Calculations on Cs<sub>2</sub>Ca<sub>2</sub>Br<sub>5</sub>Cl (Amm2, No. 38) with PBEsol+D3(BJ) yield an energy of mixing from CsCaCl3 and CsCaBr3 in the P4/mbm structure of -2.805 meV/atom.